DFT results

compound & symmetry & method & remark & formation energy [eV per atom] & experiment \\
\hline
GaCu$_2$BO$_4$ & I$\bar{4}$ & DFT (PBEsol) & - & -1.4 & - \\
SiGeSb & P$\bar{3}$m1 & optPBE-vdW & - & 0.3 & - \\
ordered ScSb$_{0.5}$As$_{0.5}$ & R$\bar{3}$m & optB88-vdW & - & -1.2 & - \\
Cu2MgTiS2Se2 & Fmm2 & r2SCAN+rVV10 & - & -1.0 & - \\
MgBa$_3$O$_4$ & Pmmm & DFT (PBEsol) & - & -2.3 & - \\
AlAg$_3$B$_8$ & P6/mmm & DFT (PBEsol) & - & 0.3 & - \\
IrSc$_4$Mg$_3$ & P4/mmm & SevenNet-l3i5 (machine-learned potential) & - & -0.3 & - \\
Y$_3$Ca & P4/mmm & HSE06 hybrid DFT & doubtful: it includes the strain energy of another functional's geometry & 0.1 & - \\
ZnHg$_2$CaS$_4$ & P3m1 & DFT (PBEsol) & - & -0.7 & - \\
ZrTiO4 & I-4m2 & MS-PBEl & - & -3.2 & ZrTiO4 (Pbcn): formation enthalpy -2024.1 kJ/mol (298 K) \\
BaZn2SiGe & Imm2 & HSE06 hybrid DFT & doubtful: it includes the strain energy of another functional's geometry & -0.3 & - \\
La2CuAl3 & Cm & MACE-MPA-0 (machine-learned potential) & - & -0.4 & - \\
FeTi$_5$ & P4/mmm & AM05 & - & -0.1 & - \\
RhW$_2$ & Fd$\bar{3}$m & r2SCAN meta-GGA & - & 0.4 & - \\
Cu$_2$ZnSrAs$_2$ & P$\bar{3}$m1 & PET-OMat-S (machine-learned potential) & - & -0.4 & - \\
Ag$_3$Li & Pm$\bar{3}$m & r2SCAN meta-GGA & - & -0.1 & - \\
Ba2SrS3 & Immm & PET-MAD-S 1.6 (machine-learned potential) & - & -2.5 & - \\
GaAgP$_2$Se$_5$S & P1 & rVV10 & - & -0.2 & - \\
CuPt$_2$As & Fm$\bar{3}$m & HSE06 hybrid DFT & - & -0.2 & - \\
CrZnF$_6$ & R$\bar{3}$ & HSE06 hybrid DFT & - & -2.6 & - \\
PtSnHfSe$_3$S$_3$ & P1 & rVV10 & - & -0.7 & - \\
As2Sb2SeSTe4 & P2/m & r2SCAN+D3(BJ) & - & -0.1 & - \\
Hg$_4$O$_2$TeS & Cm & MACE-MPA-0 (machine-learned potential) & - & -0.2 & - \\
Bi4SOSe2Cl4 & Cm & LAK & doubtful: it includes the strain energy of another functional's geometry & -0.9 & - \\